| Formula | Symmetry | Case | Theory | Work function Φ [eV] |
|---|---|---|---|---|
| La₃NiSi₃ (101) surface | Imm2 | outermost layer La, subsurface Si and Ni | r2SCAN | 2.80 |
| TiPdGe | P-62m | (0001) surface, ending in Ti3Ge over Pd3Ge2 | r2SCAN | 4.11 |